DFT results

According to DFT (r2SCAN), a Pt$_{Si}$ center in β-Y$_{2}$Si$_{2}$O$_{7}$ (1 of 6 replaced) has a ΔE$_{sub}$ of 10.76 eV.
According to hybrid DFT (HSE06), the (10-10) surface of Y3Pd2Zn [P-3m1] (8.5 Å film) has a calculated band gap of 0.00 eV.
At the hybrid DFT (HSE06) level, the AlGaZn$_{2}$La(010) surface [Imm2, orthorhombic] (slab thickness = 10.5 Å) shows a work function of 3.80 eV.
At the PBEsol+D3 level, the CaBa$_{2}$B$_{2}$S$_{6}$(100) surface [C2/m, monoclinic] (slab thickness = 5.0 Å) shows an ionization potential (IP) of 4.16 eV.
According to hybrid DFT (HSE06), Al substituting for Si in SrCu3Si2 [P63/mmc] (1 in 12) has a density of states within about 0.4 eV of the Fermi energy of 0.317 states/eV per atom.
According to DFT (r2SCAN), a neutral W-on-Ti antisite in TiTaW2 [P4mm] (32-atom cell) has a density of states within about 0.4 eV of the Fermi energy of 0.971 states/eV per atom.
At the DFT (r2SCAN) level, a Vac$_{Pd}^{0}$ center (site 3 of 3) in Pd$_{5}$V$_{3}$ [Cmmm, orthorhombic] (simulation box of 32 atoms) (remark: doubtful: the cells may be in different spin or electronic states, so their differences needn't come from the stated change) shows a density of states within about 0.4 eV of the Fermi energy of 0.925 states/eV per atom and a net spin magnetization integrated over the cell of 20.47 μ_B.
At the BLYP level, the In$_{3}$Ni$_{7}$(100) surface [C2/m, monoclinic] (slab thickness = 13.0 Å) shows a work function of 3.86 eV.
According to PBEsol+DMFT, the Al$_{2}$Fe$_{3}$(100) surface [Fdd2, orthorhombic] (slab thickness = 8.6 Å) (remark: doubtful: the cells may differ in a second way, such as a distortion that only some of them made, so their differences needn't come from the stated change) has a maximum PM-phase persistent d-shell moment of 1.614 μ_B, a largest instantaneous d-shell magnetic moment of 2.270 μ_B and a quasiparticle mass enhancement of 3.191.
According to hybrid DFT (HSE06), Nd$_{2}$CN$_{2}$O$_{2}$ [P$\bar{3}$m1, trigonal] has a largest single-site spin moment (m$_{max}$) of 2.824 μ_B.
At the DFT (r2SCAN) level, Sn$_{8}$Ge$_{4}$Pb$_{3}$Si [Pm, monoclinic] shows a cell volume per atom of 31.9 A^3/atom.
At the r2SCAN+rVV10+SOC level, a Sb$_{P}$ center (site 2 of 5) in BeP$_{2}$ [C2/c, monoclinic] (3.12% Sb-doped) shows a calculated widest DOS gap near the Fermi level E$_{F}$ of 0.957 eV and a calculated E$_{LUMO}$ − E$_{HOMO}$ of 0.957 eV.
According to DFT (r2SCAN), a Ru$_{Y}$ center (site 1 of 2) in cubic Y$_{2}$O$_{3}$ [Ia$\bar{3}$, cubic] (1 of 16 replaced) has a net spin magnetization integrated over the cell of 1 μ_B and a largest single-site spin moment (m$_{max}$) of 0.745 μ_B.
According to hybrid DFT (HSE06), the BiNi$_{2}$LaAs(100) surface [P4/nmm, tetragonal] (slab thickness = 6.6 Å) (remark: doubtful) has a density of states within about 0.2 eV of the Fermi energy of 0.360 states/eV per atom.
According to HSE12s, V$_{7}$TiO$_{16}$ [P1, triclinic] has a magnetic moment of 0.29 μ_B/atom.
According to hybrid DFT (HSE06), the Cr$_{6}$Ta$_{7}$(10$\bar{1}$1) surface [R$\bar{3}$m, rhombohedral] (slab thickness = 12.6 Å) has a calculated band gap of 0.00 eV.